Simulation summary

Within strained cells' levels (r2SCAN, without spin-orbit coupling), Hg2BeTe3 [Cc] (temperature: 900, bands: hse06, carriers: electrons, doping: 19) is found to have a deformation potential constant E$_1$ for electrons of 6.0 eV.

Within strained cells' levels (r2SCAN, without spin-orbit coupling), Ag$_2$AlBSe$_4$ [I$\bar{4}$, #82] is found to have a deformation potential constant E$_1$ for electrons of 6.1 eV.

cubic lithium bismuthide (temperature: 300, bands: hse06, carriers: electrons, doping: 19) was studied in strained cells' levels (r2SCAN, without spin-orbit coupling), where its deformation potential constant E$_1$ for electrons equals 1.8 eV.

BaMg$_2$Sb$_2$ [P$\bar{3}$m1, #164] (temperature: 300, bands: hse06, carriers: electrons, doping: 19) was studied in strained cells' levels (r2SCAN, without spin-orbit coupling), where its deformation potential constant E$_1$ for electrons equals 2.6 eV.